Computed values

Al-site As (AsAl) in AlN (charge -3, spin 1/2, about C1 symmetry, nucleus: Al with 4 N at 1.84 to 1.92 Å, 2.73 Å from the atom with the most spin) was studied in HSE (remark: this charge is never the stable one), where its ²⁷Al quadrupolar coupling constant equals -5.76 MHz, its EFG asymmetry parameter η equals 0.57, its spin density integrated over the atom's Voronoi cell equals 0.025 electrons, its Ns↑ − Ns↓ in the atom's PAW sphere equals -0.001 electrons, its atomic p spin population ρp (PAW sphere) equals 0.001 electrons and its Nd↑ − Nd↓ in the atom's PAW sphere equals 0.005 electrons.
Within HSE, an O self-interstitial (Oᵢ) in alpha-Al₂O₃ in R-3c (charge -1, spin 1/2, about C2 symmetry, nucleus: Al with 6 O at 1.84 to 2.06 Å, 1.84 Å from the atom with the most spin, mean of 2 alike) (remark: this charge is never the stable one) is found to have a ²⁷Al quadrupolar coupling constant of -8.15 MHz, an EFG asymmetry parameter η of 0.75, a spin density integrated over the atom's Voronoi cell of -0.005 electrons, a Ns↑ − Ns↓ in the atom's PAW sphere of -0.001 electrons, an atomic p spin population ρp (PAW sphere) of -0.003 electrons and a Nd↑ − Nd↓ in the atom's PAW sphere of -0.001 electrons.
Within HSE, a H–Al defect pair (Hᵢ–Al_Si) in α-quartz SiO₂ in P3₂21 (charge +1, spin 1/2, about C1 symmetry, nucleus: Al with 4 O at 1.66 to 1.83 Å, part of the defect, 1.76 Å from the atom with the most spin) (remark: HSE06, which gave the structure, may spread the hole too far) is found to have a ²⁷Al quadrupolar coupling constant of -15.2 MHz, an EFG asymmetry parameter η of 0.32, a spin density integrated over the atom's Voronoi cell of -0.013 electrons, a Ns↑ − Ns↓ in the atom's PAW sphere of -0.004 electrons, an atomic p spin population ρp (PAW sphere) of -0.008 electrons and a Nd↑ − Nd↓ in the atom's PAW sphere of -0.002 electrons.
Within HSE, Hf-site Al (AlHf) in orthorhombic HfO₂ in Pca2₁ (charge 0, spin 1/2, about C1 symmetry, nucleus: Al with 6 O at 1.91 to 2.01 Å, part of the defect, 1.97 Å from the atom with the most spin) (remark: a lower, rearranged state exists; the electron may be partly the host's own) is found to have a ²⁷Al quadrupolar coupling constant of 3.19 MHz, an EFG asymmetry parameter η of 0.65, a spin density integrated over the atom's Voronoi cell of -0.009 electrons, a Ns↑ − Ns↓ in the atom's PAW sphere of -0.003 electrons, an atomic p spin population ρp (PAW sphere) of -0.004 electrons and a Nd↑ − Nd↓ in the atom's PAW sphere of -0.001 electrons.